Q: What does r2SCAN+rVV10 give for the reaction Si-Si + HF → Si-F + H-Si of one molecule with one Si-Si bond in amorphous Si$_{40}$C$_{44}$H$_{60}$ (SiC:H, [H] = 42 at.%) (at one 2.4 Å bond picked as typical, with the attacked Si bonded to 1 H, 1 C and 2 Si, and the leaving Si to 3 C and 1 Si at angles of 89°, 111° and 119° to the bond, in the product) (remark: the glass is a bond-switching model)?
A: The interatomic distance between the attacked and leaving silicon atoms is 3.39 Å, the Si···F separation of the attacked centre and the guest molecule's F is 1.63 Å, the distance of the transferred hydrogen atom from the molecule's fluorine atom is 2.21 Å and the distance between the leaving-group silicon and the transferring hydrogen is 1.50 Å.